{"formula": "Al₂Cu₂Se₃Te", "sg": "C2", "xc": "mBJ", "theoretical band gap [eV]": 1.56}
{"formula": "NbTiBa₂O₆", "sg": "P4/mmm", "case": "ε_biax = +2% in the (001) plane, all other strains zero", "xc": "PBE", "mean distance to the nearest neighbour [Å]": 2.215, "shortest distance from Nb to its first shell of neighbours [Å]": 2.031, "longest distance from Nb to its first shell of neighbours [Å]": 2.079}
{"formula": "RbMg2AsSe", "sg": "I-4m2", "case": "-1% biaxial strain in the (001) plane", "xc": "PET-OMAD-S+D3(BJ) (machine-learned potential)", "energy relative to the unstrained cell [meV/atom]": 1.515, "mean in-plane stress, positive in tension [GPa]": -0.794}
{"formula": "hexagonal indium(III) nitride", "case": "-1.5% axial strain in the [0001] direction", "xc": "AM05", "lowest optical phonon at the zone centre (negative if imaginary) [cm⁻¹]": 85.88}